Calculated properties

Task: estimate the rev-vdW-DF2//r2SCAN+rVV10 result for the reaction AsH3 → AsH2* + H* on pristine Si₀.₅Ge₀.₅(100) with tilted dimers in a p(2×2) arrangement (1.22 nm² of surface per supercell) (remark: r2SCAN+rVV10 missed its lab check on barriers; a lower path may exist; one random arrangement of the alloy).
Answer: transition-state energy relative to the adsorbed state 0.32 eV and apparent activation energy relative to the separated reactants -0.45 eV

Q: What does rev-vdW-DF2//r2SCAN+rVV10 give for the reaction Cl* + Ge2H6 → H* + GeH2(GeH3)Cl on Si(100)-2×1:Cl, with a single Cl on every dimer atom (1.18 nm² of surface per supercell) (remark: r2SCAN+rVV10 missed its lab check on barriers)?
A: The transition-state energy relative to the adsorbed state is 1.42 eV and the apparent activation energy relative to the separated reactants is 1.19 eV.

Task: estimate the rev-vdW-DF2//r2SCAN+rVV10 result for the etch step (*O)3Si(OH) + H2O(g) → (*O)2Si(OH)2 + *OH (H2O breaking the Si-O back bond, with a neighbouring group of the surface as the proton's relay) on OH-terminated amorphous SiO₂ (4.1 OH nm⁻²) (initial d(Si-O) = 1.59, 1.62, 1.64, 1.65 Å at the reacting Si, 1.65 Å bond broken, cell area 1.45 nm²) (remark: r2SCAN+rVV10 missed its lab check on barriers; a higher saddle may lie on the way; one patch of a glass that a learned potential made; one site of one small amorphous model; the surface is metastable, as it has a lower form).
Answer: ΔE‡ relative to the adsorbed reactants 1.39 eV, E_TS (relative to separated reactants) 0.73 eV and energy barrier for the reverse reaction 1.48 eV

Task: estimate the ωB97M-V//r2SCAN+rVV10 result for the reaction SiCl2(g) + Cl* → SiCl3* (insertion in a surface bond) at a surface Si atom on Cl-passivated Si(001)-(2×1) with one C atom immediately below the reaction site (slab model with a 2.36 nm² lateral cell) (remark: not checked against measurements).
Answer: forward reaction barrier from the adsorbed state 0.44 eV, TS energy vs. separated reactants 0.09 eV, activation energy for the back reaction 1.28 eV and energetic span of the reaction path (largest rise from any state to a later one) 0.44 eV

Q: What does HSE06-D3(BJ)//r2SCAN+rVV10 give for the reaction Cl* + H* → HCl(g) (recombinative desorption) at the two atoms of one dimer (Si-Cl and Si-H) on H-precovered Si(001)-(2×1), reaction site excepted, with one Sb atom as the nearest non-bonded top-layer neighbour of like type (Sb without H, 2.36 nm² supercell) (remark: r2SCAN+rVV10 missed its lab check on barriers; the saddle may be that of another motion)?
A: The ΔE‡ is 2.72 eV, the barrier for the back reaction of the adsorbed products is 0.04 eV and the effective energy barrier including the desorption step (largest climb from any state to any later state) is 3.03 eV.

Task: estimate the RPBE//r2SCAN+rVV10 result for the ligand transfer F* + Hacac → acac* + HF, which hands acac to a top Y atom (originally bonded to 8 F) on YF₃ (010) surface (periodic surface cell, 1.66 nm² in area) (remark: r2SCAN+rVV10 missed its lab check on barriers).
Answer: intrinsic barrier from the adsorbed state 0.45 eV, E_TS relative to the separated reactants 0.57 eV, E_TS − E_products(ads) 0.21 eV and overall activation barrier including product desorption (maximum energy increase from any state to a subsequent one) 0.78 eV

Task: estimate the HSE06-D3(BJ)//r2SCAN+rVV10 result for the etch step HCl(g) → Cl (on 1 Mo) + H (on 2 Mo) (HCl splitting its H-Cl bond, starting over Mo and S) on monolayer MoS2, with one top S in 16 missing (periodic surface cell, 1.40 nm² in area) (remark: not checked against measurements).
Answer: intrinsic barrier from the adsorbed state 0.78 eV, E_TS relative to the separated reactants 0.44 eV, energy barrier for the back reaction 0.69 eV and effective barrier, defined as the largest rise from any state to a later state 0.78 eV

Q: What does r2SCAN on r2SCAN+rVV10 geometries give for the reaction La-O + H2O → La-OH + H-O of one molecule with one La-O bond in non-crystalline LaAlO₃ (single 2.5 Å bond chosen for low E_TS, 6 O around the attacked La, 1 Al and 3 La around the leaving O, whose other bonds make 91°, 111° and 141° with this one) (remark: barely checked against measurements; a learned potential made the glass; other bonds change too; probably about 0.2 eV too low, to judge by coupled cluster on molecules; the search is unsure in glasses with a metal; next to no barrier is left with zero-point energy; the attacked bond doesn't fully break)?
A: The barrier height from the molecule's lowest-energy configuration adjacent to the bond is 0.04 eV.

Task: estimate the ωB97M-V//r2SCAN+rVV10 result for the reaction N-H* + Ta(NtBu)(NMe2)3 → N-Ta(NtBu)(NMe2)2* + HNMe2 (Ta(NtBu)(NMe2)3 = (tert-butylimido)tris(dimethylamido)tantalum) on amorphous Si3N4 with 4.3 NH2 and 4.3 NH per nm² (1.16 nm² cell) (remark: r2SCAN+rVV10 missed its lab check on barriers; crowded by its periodic images; its edge-sharing tetrahedra may be unusually reactive; one patch of a glass that a learned potential made; the slab has a lower form).
Answer: transition-state energy relative to the adsorbed state 0.62 eV and apparent activation energy relative to the separated reactants -0.65 eV

Q: What does rev-vdW-DF2//r2SCAN+rVV10 give for the reaction O-H* + (O)2Hf(NMe2)2* → (O)3Hf(NMe2)* + HNMe2 (later ligand exchange; following O-H* + Hf(NMe2)4 → O-Hf(NMe2)3* + HNMe2 and then O-H* + O-Hf(NMe2)3* → (O)2Hf(NMe2)2* + HNMe2; the grafted Hf is bonded to three O of the surface) on hydroxylated m-HfO₂(001) with 7.6 bridging OH groups per nm² (slab model with a 1.06 nm² lateral cell) (remark: r2SCAN+rVV10 missed its lab check on barriers; may be largely strain)?
A: The ΔE‡ is 0.60 eV, the barrier for the back reaction of the adsorbed products is 1.13 eV and the effective energy barrier including the desorption step (largest climb from any state to any later state) is 1.07 eV.

Task: estimate the HSE06-D3(BJ)//r2SCAN+rVV10 result for the ligand transfer F* + BBr3 → Br* + BFBr2, which hands Br to a top Al atom (originally bonded to 3 O and 3 F) on fluorinated α-Al₂O₃(0001), θ(F) = 15.3 nm⁻² (periodic surface cell, 1.37 nm² in area) (remark: r2SCAN+rVV10 missed its lab check on barriers; a surface atom is also pulled from its site).
Answer: intrinsic barrier from the adsorbed state 2.75 eV, E_TS relative to the separated reactants 2.27 eV, E_TS − E_products(ads) 0.70 eV and overall activation barrier including product desorption (maximum energy increase from any state to a subsequent one) 2.75 eV

Q: What does RPBE//r2SCAN+rVV10 give for the etch step HF(g) → F (on 1 Ti) + H (on 1 Si) (HF breaking its H-F bond) on bare C54-TiSi2(001) (periodic surface cell, 1.57 nm² in area) (remark: not checked against measurements; a barrierless path may exist; the surface is metastable, as it has a lower form)?
A: The intrinsic barrier from the adsorbed state is 0.05 eV, the E_TS relative to the separated reactants is -0.27 eV and the energy barrier for the back reaction is 1.43 eV.

Q: What does rev-vdW-DF2//r2SCAN+rVV10 give for the reaction O-H* + Mo(NMe2)4 → O-Mo(NMe2)3* + HNMe2 (Mo(NMe2)4 = tetrakis(dimethylamido)molybdenum) on hydroxylated monoclinic ZrO₂(1̄11) with 4.5 bridging OH nm⁻² (1.33 nm² of surface per supercell) (remark: r2SCAN+rVV10 missed its lab check on barriers; a lower path may exist; includes a rearrangement of the surface; its electronic state is in doubt)?
A: The transition-state energy relative to the adsorbed state is 0.40 eV.

Task: estimate the HSE06-D3(BJ)//r2SCAN+rVV10 result for the reaction Ga (adatom) + Si (top layer) → Ga (top layer) + Si (adatom) (an adatom's exchange into the top layer) on clean Si(001)-2×1 with +3.0% in-plane biaxial strain (slab model with a 2.51 nm² lateral cell) (remark: not checked against measurements; a bare dimer is flat rather than buckled in some state; on this stretched face a flat dimer may be lower).
Answer: ΔE‡ 1.50 eV and activation energy for the back reaction 1.47 eV

Q: What does r2SCAN+rVV10 give for the reaction GeH4(g) + H* → GeH3* + H2(g) (exchange with a surface group; the molecule's Ge atom gives one of its own H atoms to the leaving group, and takes the surface's) at a surface Ge atom on H-covered Ge(001)-2×1 (2.56 nm² cell) (remark: not checked against measurements; a lower path may exist)?
A: The forward reaction barrier from the adsorbed state is 2.08 eV, the TS energy vs. separated reactants is 1.87 eV, the barrier for the back reaction of the adsorbed products is 2.35 eV and the effective energy barrier including the desorption step (largest climb from any state to any later state) is 2.08 eV.

Task: estimate the HSE06-D3(BJ)//r2SCAN+rVV10 result for the reaction Ru(chd)(CO)3 → Ru(chd)(CO)2* + CO (Ru(chd)(CO)3 = tricarbonyl(1,3-cyclohexadiene)ruthenium) on model native oxide of Cu: Cu₂O(100), bridging OH coverage 5.6 per nm² (1.43 nm² of surface per supercell) (remark: r2SCAN+rVV10 missed its lab check on barriers).
Answer: transition-state energy relative to the adsorbed state 1.52 eV and apparent activation energy relative to the separated reactants 0.66 eV